First-principles data

formula & system & method & remark & d_min(O–Ta) [Å] & longest O–Ta bond length [Å] & O–Si bond length to the adsorbate [Å] \\
\hline
amorphous Ta2O5 with 4.7 OH per nm² & surface O atom (bonded to 2 Ta, and to Si of the adsorbate; 1.8 Å below the adsorbate-free surface's top heavy atom) beside reacted SiMe3Cl (split into C3H9Si (on O) and Cl (with no bond to the surface)), coverage 0.79 per nm² & r2SCAN+rVV10 & one small patch, and a learned potential made the glass; the surface is metastable, as it has a lower form; other products may be lower & 2.07 & 2.18 & 1.70 \\